| compound | space group | system | functional | result |
|---|---|---|---|---|
| tetragonal SrAl4 | I4/mmm | lattice fixed to that of SrMg4 | HSE12 | density of electronic states g(E) within roughly 0.2 eV on either side of the Fermi level 0.431 states/eV per atom |
| cubic CrFeCoPb | F-43m | - | r²SCAN | density of electronic states g(E) within roughly 0.2 eV on either side of the Fermi level 1.273 states/eV per atom; ⟨vF⟩ 1.748 10⁵ m/s; spin polarization near the Fermi level -37.49 %; highest spin moment of any atom 2.255 μB |
| orthorhombic Ga4NP2Bi | Pmm2 | - | r2SCAN+rVV10 | density of electronic states g(E) within roughly 0.2 eV on either side of the Fermi level 0.203 states/eV per atom |
| VO2 | Fm-3m | - | rSCAN | density of electronic states g(E) within roughly 0.2 eV on either side of the Fermi level 0.629 states/eV per atom; ⟨vF⟩ 1.481 10⁵ m/s; spin polarization near the Fermi level 100 %; highest spin moment of any atom 1.149 μB |